gas-phase reaction SiCl3(NEt2) → SiHCl3 + EtN=CHMe | PBE0-D3(BJ) (remark: not checked against measurements) | reaction enthalpy at 298 K 155.7 kJ/mol | reaction entropy at 298 K and 1 bar 179 J/(mol K)
the gas-phase reaction Al(CH3)Br2 → Al(CH3)Br + Br | ωB97M-V//PBE0-D3(BJ) (remark: not checked against measurements) | reaction enthalpy at 298 K 422.5 kJ/mol
gas-phase reaction CoF2 + SiH4 → CoHF + SiH3F | CCSD(T)//PBE0-D3(BJ) (remark: not checked against measurements; the program warned about an electronic state) | reaction enthalpy at 298 K -36.2 kJ/mol
gas-phase reaction Ru(acac)3 → Ru(acac)2 + acac, acac: acetylacetonate | r2SCAN-D4//PBE0-D3(BJ) (remark: not checked against measurements) | reaction enthalpy at 298 K 325.0 kJ/mol
gas-phase reaction SiH2Cl2 + H2O → SiHCl2(OH) + H2 | ωB97M-V//PBE0-D3(BJ) | reaction enthalpy at 298 K -99.7 kJ/mol | Gibbs energy of reaction at 298 K and 1 bar -93 kJ/mol | Gibbs energy of reaction at 500 K and 1 bar -88 kJ/mol | Gibbs energy of reaction at 700 K and 1 bar -86 kJ/mol
GeH4 + AlCl3 → GeH3Cl + AlHCl2 (gas-phase ligand exchange) | ωB97M-V//ωB97X-D3(BJ) (remark: not checked against measurements) | reaction enthalpy at 298 K 78.8 kJ/mol | Gibbs energy of reaction at 100 °C and 1 bar 70.5 kJ/mol | Gibbs energy of reaction at 200 °C and 1 bar 68.2 kJ/mol | Gibbs energy of reaction at 300 °C and 1 bar 65.8 kJ/mol | Gibbs energy of reaction at 400 °C and 1 bar 63.4 kJ/mol
gas-phase reaction Ti(OMe)3(OiPr) → TiH(OMe)3 + Me2CO | ωB97M(2)//PBE0-D3(BJ) (remark: not checked against measurements) | reaction enthalpy at 298 K 198.9 kJ/mol
gas-phase reaction SiH2Br2 → SiHBr + HBr | optB88-vdW//PBE0-D3(BJ) (remark: not checked against measurements) | reaction enthalpy at 298 K 254.4 kJ/mol
gas-phase abstraction Ir(acac)(CO)2 + H → Ir(CH3C(O)CHC(CH2)O)(CO)2 + H2, acac: acetylacetonate | r2SCAN-D4//ωB97X-D3(BJ) (remark: the same calculation in ωB97M-V missed its lab check on transition metals' reaction enthalpies) | reaction enthalpy at 298 K -58.2 kJ/mol
ZrF4 + AlH3 → ZrHF3 + AlH2F (gas-phase ligand exchange) | PBE0-D3(BJ)//ωB97X-D3(BJ) (remark: not checked against measurements) | reaction enthalpy at 298 K 34.9 kJ/mol
gas-phase reaction RhF6 → RhF4 + F2 | optB88-vdW//PBE0-D3(BJ) (remark: not checked against measurements) | reaction enthalpy at 298 K 294.8 kJ/mol
gas-phase reaction AlH3(NMe3) → AlH(NMe3) + H2 | ωB97M(2)//PBE0-D3(BJ) (remark: not checked against measurements) | reaction enthalpy at 298 K 189.3 kJ/mol
gas-phase reaction Al(CH3CH(CH2)CH3)2Cp → Al(CH3CH(CH2)CH3)2 + Cp | r2SCAN-D4//PBE0-D3(BJ) (remark: not checked against measurements) | reaction enthalpy at 298 K 322.2 kJ/mol
gas-phase reaction BiH2(NEtMe) → BiH3 + MeN=CHMe | ωB97M-V//PBE0-D3(BJ) (remark: not checked against measurements) | reaction enthalpy at 298 K 43.3 kJ/mol | Gibbs energy of reaction at 298 K and 1 bar -2 kJ/mol | Gibbs energy of reaction at 500 K and 1 bar -34 kJ/mol | Gibbs energy of reaction at 700 K and 1 bar -65 kJ/mol
the gas-phase reaction SiH3Me + H2O → SiH3(OH) + CH4 | PBE0-D3(BJ) | reaction enthalpy at 298 K -77.9 kJ/mol | reaction entropy at 298 K and 1 bar 0 J/(mol K)
gas-phase insertion reaction of SiH2 with SiF4 giving SiH2FSiF3 | ωB97M-V//ωB97X-D3(BJ) | reaction enthalpy at 298 K -178.0 kJ/mol | Gibbs energy of reaction at 100 °C and 1 bar -130.0 kJ/mol | Gibbs energy of reaction at 200 °C and 1 bar -116.6 kJ/mol | Gibbs energy of reaction at 300 °C and 1 bar -103.2 kJ/mol | Gibbs energy of reaction at 400 °C and 1 bar -89.9 kJ/mol
gas-phase reaction Al(CH3CH(CH2)CH3)2Cl → AlH(CH3CH(CH2)CH3)Cl + CH3C(CH2)CH3 | PBE0-D3(BJ) (remark: the same calculation in ωB97M-V missed its lab check) | reaction enthalpy at 298 K 119.3 kJ/mol | reaction entropy at 298 K and 1 bar 179 J/(mol K)
the gas-phase silylation RhCl(CO)2 + Si2H6 → Rh(SiH3)(CO)2 + SiH3Cl | PBE0-D3(BJ)//ωB97X-D3(BJ) (remark: not checked against measurements) | reaction enthalpy at 298 K -53.0 kJ/mol
the gas-phase ligand exchange MoCl5 + SiH3N(CH3)2 → Mo(N(CH3)2)Cl4 + SiH3Cl | PBE0-D3(BJ)//ωB97X-D3(BJ) (remark: not checked against measurements) | reaction enthalpy at 298 K -80.5 kJ/mol
the gas-phase reaction Ta(CH3O)5 → TaH(CH3O)4 + HCHO | optB88-vdW//PBE0-D3(BJ) (remark: not checked against measurements) | reaction enthalpy at 298 K 206.1 kJ/mol
the gas-phase protolysis HfI4 + CH3OH → Hf(CH3O)I3 + HI | PW6B95-D3(BJ)//ωB97X-D3(BJ) (remark: the same calculation in ωB97M-V missed its lab check on transition metals' reaction enthalpies) | reaction enthalpy at 298 K -19.4 kJ/mol
gas-phase reaction MoCp2 + Si(NH2)4 → MoH(NHSi(NH2)3)Cp2, second reactant: a molecular model of an amino group; surface modeled: silicon nitride | r2SCAN-D4//ωB97X-D3(BJ) (remark: not checked against measurements) | reaction enthalpy at 298 K -68.8 kJ/mol
protolytic elimination of HCl from RhCl3 + HI to form RhCl2I in the gas phase | PW6B95-D3(BJ)//ωB97X-D3(BJ) (remark: the same calculation in ωB97M-V missed its lab check on transition metals' reaction enthalpies; a ground state's spin is unsure) | reaction enthalpy at 298 K -66.8 kJ/mol
gas-phase reaction GeCl4 + HF → GeFCl3 + HCl | r2SCAN-D4//PBE0-D3(BJ) | reaction enthalpy at 298 K 0.9 kJ/mol